DFT results

At the r2SCAN level, ilmenite-type ZnGeO3 (R-3) (+3% biaxial strain in the (11-20) plane, other dimensions held) shows an E_strain of 21.50 meV atom⁻¹ and a mean in-plane stress σ∥ (positive = tensile) of 10.57 GPa.

At the LDA level, Li2CuPS4 (I-4) shows an atomic volume of 17.7 A^3/atom.

At the PBEsol level, WRh4Al3 (P4/mmm) shows a frequency of the lowest Γ-point optical mode (negative values denote imaginary frequencies) of 84.67 cm^-1, a phonon-limited in-plane resistivity ρab at 300 K of 12.64 micro-ohm cm, a phonon-limited resistivity along the c axis at 300 K of 9.540 micro-ohm cm, a total EPC strength λ of 0.252 and an electronic MFP λe (T = 300 K) of 25.62 nm.

At the TASK level, CsLiS (P4/nmm) shows an electron effective mass m* of 0.62 m₀.

According to PBEsol, ordered In0.25Al0.75Sb (P3m1) has an atomic volume of 30.4 A^3/atom.

According to PBEsol, ordered Ga0.5Al0.5N (R3m) has a lattice parameter a of 3.140 Å, a cell parameter along the c axis of 30.76 Å, a D_calc of 4.732 g/cc, a mean nearest-neighbour (NN) spacing of 1.911 Å, a min. Ga–1NN distance of 1.933 Å and a maximum first-shell bond length around gallium of 1.959 Å.

At the r2SCAN level, K2Mg3GeP4 (C222) shows a calculated energy band gap of 1.12 eV.

At the PBEsol+DMFT level, ZrNb2C2 (Immm) shows a largest persistent d-electron local moment in the paramagnet of 0.000 μB, a largest unscreened (instantaneous) d-shell local moment of 1.675 μB and a mass enhancement m*/m of 1.060.